Crystal & Symmetry & Case & Method & Average nearest-neighbour interatomic distance [angstrom] & Slab thickness between the outermost nuclei [angstrom] & Shortest interatomic distance [angstrom] \\
\hline
ScInN2 & C2/m & (010) surface, 8.1 Å film & DFT-r2SCAN & 2.169 & 6.483 & 2.041 \\
(101) Ni2KSe2 surface & I4/mmm & thickness t = 3.7 Å & DFT-r2SCAN & 2.464 & 2.682 & 2.238 \\
(001) NbZrP surface & Pnma & thickness t = 4.1 Å & DFT-PBEsol & 2.539 & 2.512 & 2.498 \\
Lu2Si2O7 & C2/m & (110) surface, 10.6 Å film & DFT-PBE & 1.737 & 9.567 & 1.628 \\
(001) B1 hafnium mononitride surface & - & thickness t = 11.3 Å & DFT-PBEsol & 2.211 & 9.171 & 2.151 \\
MgO & Fm-3m & (001) surface, 6.3 Å film & DFT-PBEsol & 2.098 & 4.265 & 2.087 \\
(100) ordered Ga0.5Al0.5As surface & Pmn2_1 & thickness t = 4.0 Å & DFT-r2SCAN & 2.386 & 2.462 & 2.385 \\
(11-20) MoNbAs2 surface & P-6m2 & thickness t = 4.8 Å & DFT-PBEsol & 2.466 & 3.716 & 2.274 \\